With rev-vdW-DF2, we obtain for the band of the N-H stretch of weakly hydrogen-bonded NH bonded to two Si (one mode per cell) at the reacting site before the step N-H* + Hf(NMe2)4 → N-Hf(NMe2)3* + HNMe2 on β-Si3N4(0001) surface terminated with 6.0 NH2 and 6.0 NH per nm² (1.5 nm² supercell) (remark: such values missed their lab check in r2SCAN+rVV10) a harmonic wavenumber of 3260 cm-1.
Calculations on Si-site P next to interstitial C in 4H-silicon carbide (4H polytype, charge 0, Cs symmetry, local vibrational mode: the highest of 4, mainly a stretch of C-C) with HSE06 at r2SCAN's lattice yield a harmonic wavenumber of 1495 cm-1.
With HSE06 at r2SCAN's lattice, we obtain for Bi on Si's site next to interstitial C in diamond cubic Si [Fd-3m] (charge +1, Cs symmetry, local vibrational mode: the 3rd highest of 3, mostly of atoms other than the defect's C) a harmonic wavenumber (64-site cell, one k-point) of 549 cm-1.
With rev-vdW-DF2, we obtain for the band of the rock of CH3 bonded to N (the 2nd highest in wavenumber of 3 such; 3 modes per cell) at the reacting site before the step O-H* + O-Hf(C5H5)(NMe2)2* → (O)2Hf(C5H5)(NMe2)* + HNMe2 (earlier: HfCp(NMe2)3 binds at O-H and loses NMe2 as HNMe2) on a-SiO2 (4.1 OH/nm²) (1.5 nm² supercell) (remark: such values missed their lab check in r2SCAN+rVV10; one small patch, and a learned potential made the glass) a harmonic wavenumber (intensity-weighted mean) of 1132 cm-1.
Calculations on O-site C next to interstitial H in alpha-alumina (charge +1, C1 symmetry, local vibrational mode: the highest of 3, mainly a stretch of C-H) with HSE06 at r2SCAN's lattice yield a harmonic wavenumber of 3218 cm-1.
Calculations on Zn-site Mg next to interstitial H in wurtzite zinc oxide [P6_3mc] (charge +1, Cs symmetry, further mode above the host's phonon bands: the only one, largest on an O with 4 Zn as neighbours) with DFT-r2SCAN yield a harmonic wavenumber of 601 cm-1.
With ωB97X-D3(BJ), we obtain for gaseous MoBr(CO)⁺ (quintet, cation of: bromo(carbonyl)molybdenum) a harmonic wavenumber (mode 1 of 6 in ascending order) of 56 cm-1, a harmonic wavenumber (mode 2 of 6 in ascending order) of 300 cm-1, a harmonic wavenumber (mode 3 of 6 in ascending order) of 319 cm-1, a harmonic wavenumber (mode 4 of 6 in ascending order) of 334 cm-1, a harmonic wavenumber (mode 5 of 6 in ascending order) of 342 cm-1 and a harmonic wavenumber (mode 6 of 6 in ascending order) of 2301 cm-1.
Calculations on gaseous SnClBr2 (name: dibromochlorotin) with ωB97X-D3(BJ) yield a harmonic wavenumber (mode 1 of 6 in ascending order) of 68 cm-1, a harmonic wavenumber (mode 2 of 6 in ascending order) of 86 cm-1, a harmonic wavenumber (mode 3 of 6 in ascending order) of 102 cm-1, a harmonic wavenumber (mode 4 of 6 in ascending order) of 253 cm-1, a harmonic wavenumber (mode 5 of 6 in ascending order) of 281 cm-1 and a harmonic wavenumber (mode 6 of 6 in ascending order) of 379 cm-1.
Calculations on the band of the Al-N stretch of NH2 bonded to Al (mixed with the motion of the slab's own bonds; the lower in wavenumber of 2 such; 2 modes per cell) at the reacting site before the step N-H* + MoO2Cl2 → N-MoO2Cl* + HCl on AlN(10-10), with one NH2 on each top Al and one H on each top N (0.9 nm² cell) with r2SCAN+rVV10 yield a harmonic wavenumber (intensity-weighted mean) of 714 cm-1 and a harmonic wavenumber with D in place of H of 692 cm-1.
Calculations on O-site C next to Zr-site Mg in monoclinic zirconia (charge +2, at a 3-fold site of O, C1 symmetry, local vibrational mode: the highest of 3, mainly a stretch of O-C) with RPBE at r2SCAN's lattice (remark: its lab check passed, but had no case like this) yield a harmonic wavenumber of 1263 cm-1.
With r2SCAN+rVV10, we obtain for the band of the bend of OH bonded to Hf and In (the lower in wavenumber of 2 such; one mode per cell) at the reacting site after the step O-H* + HfCl4 → O-HfCl3* + HCl on hydroxylated bixbyite-phase In2O3(111) with 3.4 × 10¹⁴ bridging OH per cm² (1.8 nm² supercell) (remark: such values missed their lab check in r2SCAN+rVV10; the product may have lower forms) a harmonic wavenumber of 517 cm-1 and a harmonic wavenumber with D in place of H of 446 cm-1.
With PBEsol at r2SCAN's lattice, we obtain for O-site N next to Mg-site Na in B1 magnesium oxide (charge +3, C1 symmetry, local vibrational mode: the highest of 3) (remark: its lab check passed, but had no case like this) a harmonic wavenumber of 976 cm-1.
Calculations on gaseous SnI3⁺ (singlet, cation of: tin triiodide) with ωB97X-D3(BJ) yield a harmonic wavenumber (mode 1 of 6 in ascending order) of 54 cm-1, a harmonic wavenumber (mode 2 of 6 in ascending order) of 54 cm-1, a harmonic wavenumber (mode 3 of 6 in ascending order) of 73 cm-1, a harmonic wavenumber (mode 4 of 6 in ascending order) of 183 cm-1, a harmonic wavenumber (mode 5 of 6 in ascending order) of 288 cm-1 and a harmonic wavenumber (mode 6 of 6 in ascending order) of 288 cm-1.
Calculations on a N vacancy next to interstitial H in wurtzite gallium nitride [P6_3mc] (charge 0, Cs symmetry, local vibrational mode: the highest of 3, an asymmetric Ga-H-Ga stretch) with HSE06 at r2SCAN's lattice (remark: rough, as the stretch pulls hard on its neighbours) yield a harmonic wavenumber of 1750 cm-1.
With ωB97X-D3(BJ), we obtain for gaseous B(CO) (name: carbonylboron) a harmonic wavenumber (mode 1 of 4 in ascending order) of 500 cm-1, a harmonic wavenumber (mode 2 of 4 in ascending order) of 502 cm-1, a harmonic wavenumber (mode 3 of 4 in ascending order) of 1159 cm-1 and a harmonic wavenumber (mode 4 of 4 in ascending order) of 2082 cm-1.
With PBEsol at r2SCAN's lattice, we obtain for interstitial N in HZO [Pc] (polar orthorhombic phase, Hf and Zr in alternate (001) planes, charge -1, at a 3-fold site of O, C1 symmetry, local vibrational mode: the only one, mainly a stretch of O-N) (remark: its lab check passed, but had no case like this) a harmonic wavenumber of 920 cm-1.